{"formula": "reaction Cu(acac)2* → Cu(acac)* + acac* on Al-terminated θ-CuAl2(001)", "case": "acac: acetylacetonate", "xc": "rev-vdW-DF2", "remark": "this method missed its lab check; the saddle has no imaginary mode on a rigid slab; the surface itself rearranges; it probably has a faster way to split", "apparent activation energy relative to the gas-phase reactant [eV]": -4.19}